First-principles data

r²SCAN predicts that the (102) surface of N3 Sr1 W1 (space group P2_1/c, no. 14) has an E_surf of 0.9 J m⁻².
r2SCAN+D4 gives the (02-21) surface of C1 F2 O3 S2 (space group P3_121, no. 152) an E_surf of 0.1 J m⁻².
r²SCAN gives the (101) surface of Pt2 Re1 Rh2 (space group C2/m, no. 12) an E_surf of 2.5 J m⁻².
r²SCAN gives the (101) surface of S1 Zr3 (space group P4_2/n, no. 86) an E_surf of 1.6 J m⁻².
r²SCAN predicts that the (111) surface of Nb3 Ni2 Ta1 (space group Fmm2, no. 42) (spin-unpolarized) has an E_surf of 2.7 J m⁻².
r2SCAN+rVV10 gives the (011) surface of Cl1 F2 O1 P1 (space group Pnma, no. 62) an E_surf of 0.1 J m⁻².
r²SCAN predicts that the (101) surface of FeB2 (space group Pnma) (no spin) has an E_surf of 2.9 J m⁻².
r²SCAN gives the (010) surface of monoclinic Cu2SiS3 an E_surf of 0.5 J m⁻².
r²SCAN gives the (010) surface of Ga5 Ni3 Sc2 (space group Cmc2_1, no. 36) (spin-unpolarized) an E_surf of 1.4 J m⁻².
r²SCAN gives the (110) surface of Al1 Ca1 Mg1 Na1 O12 Si4 (space group C2, no. 5) an E_surf of 1.1 J m⁻².
r²SCAN predicts that the (111) surface of Nb1 Pd1 Ti2 (space group Fm-3m, no. 225) has an E_surf of 2.2 J m⁻².
r²SCAN predicts that the (221) surface of L12 Ni3Ga has an E_surf of 2.1 J m⁻².
GGA-PBEsol gives the (100) surface of B2 TiBe an E_surf of 2.8 J m⁻².
r²SCAN gives the (010) surface of Ba3 O9 Sb2 Sr1 (space group P-1, no. 2) an E_surf of 1.0 J m⁻².
r2SCAN+U gives the (121) surface of Fe1 O3 Tl1 (space group Pnma, no. 62) an E_surf of 1.0 J m⁻².
r²SCAN predicts that the (111) surface of Ga8 P1 Sb7 (space group F-43m, no. 216) has an E_surf of 0.7 J m⁻².
r²SCAN predicts that the (211) surface of BaCu4S4 (space group I4/m) has an E_surf of 0.4 J m⁻².
r²SCAN predicts that the (116) surface of CaCu2P2 (space group I4/mmm) has an E_surf of 0.6 J m⁻².
r²SCAN gives the (312) surface of V6GeP (space group Pm-3) an E_surf of 2.6 J m⁻².
r²SCAN gives the (21-30) surface of As1 Hf1 Pd1 (space group P-62m, no. 189) an E_surf of 1.2 J m⁻².
r²SCAN gives the (110) surface of Zr5Te4 (space group I4/m) an E_surf of 0.5 J m⁻².
GGA-PBEsol predicts that the (10-10) surface of N2 Pb1 Sc3 (space group P6_3/mmc, no. 194) has an E_surf of 1.4 J m⁻².
r²SCAN predicts that the (001) surface of Co1 Pd7 (space group I4/mmm, no. 139) has an E_surf of 1.6 J m⁻².
r2SCAN+D4 gives the (111) surface of dimorphite (As4S3) (space group Pnma) an E_surf of 0.1 J m⁻².
r²SCAN predicts that the (010) surface of Gd1 La2 O3 (space group Immm, no. 71) has an E_surf of 1.2 J m⁻².
r2SCAN+U gives the (0001) surface of manganese(II) antimonate (space group P-31m, no. 162) an E_surf of 0.7 J m⁻².
r²SCAN predicts that the (110) surface of O6 Sn1 Ti2 (space group C2/m, no. 12) has an E_surf of 0.9 J m⁻².
GGA-PBEsol gives the (112) surface of Ge1 Hf1 V1 (space group I4/mmm, no. 139) an E_surf of 2.1 J m⁻².
r2SCAN+rVV10 predicts that the (112) surface of Pb1 Te2 (space group I4/mcm, no. 140) has an E_surf of 0.3 J m⁻².
r²SCAN predicts that the (112) surface of Ge1 Hf3 O8 (space group I-42m, no. 121) has an E_surf of 1.5 J m⁻².
r²SCAN predicts that the (111) surface of Ni1 Pt6 Ti1 (space group P4/mmm, no. 123) has an E_surf of 2.2 J m⁻².
r2SCAN+U gives the (100) surface of Sr2NiMoO6 (space group I4/m) an E_surf of 1.1 J m⁻².